Calculated properties

Q: What does r²SCAN give for a self-trapped hole in Mg2SiO4 (Fd-3m)?
A: The trapping energy is 0.84 eV, the level above valence band is 2.26 eV, the distortion energy is 1.42 eV and the hopping barrier is 0.08 eV.

Q: What does r²SCAN give for a self-trapped hole polaron in monoclinic LiTlNd2Mo4O16 (C2/c)?
A: The trapping energy is 0.63 eV, the level above valence band is 1.52 eV, the distortion energy is 0.89 eV and the hopping barrier is 0.21 eV.

Q: What does r²SCAN+rVV10 give for a small electron polaron in rhombohedral PtO2N2 (R-3m)?
A: The trapping energy is 0.30 eV, the level below conduction band is 1.11 eV, the distortion energy is 0.81 eV and the hopping barrier is 0.24 eV.

Task: estimate the r²SCAN+rVV10 result for a small electron polaron in orthorhombic AuAlTe2 (Ibam) (remark: no self-trapped carrier was found).
Answer: trapping energy 0.00 eV

Task: estimate the r²SCAN result for a small electron polaron in trigonal CsScMo2O8 (P-3m1).
Answer: trapping energy 0.50 eV, level below conduction band 1.55 eV, distortion energy 1.05 eV and hopping barrier 0.26 eV

Task: estimate the r²SCAN result for a self-trapped hole polaron in trigonal SrSnTeO6 (P312).
Answer: trapping energy 0.77 eV, level above valence band 2.05 eV, distortion energy 1.28 eV and hopping barrier 0.21 eV

Q: What does r²SCAN give for a self-trapped electron in Sc6WO12 (R-3)?
A: The trapping energy is 0.81 eV, the level below conduction band is 1.72 eV and the distortion energy is 0.91 eV.

Task: estimate the r²SCAN result for a self-trapped hole in Ba2Y2O5 (C2/m).
Answer: trapping energy 0.54 eV, level above valence band 1.47 eV, distortion energy 0.93 eV and hopping barrier 0.24 eV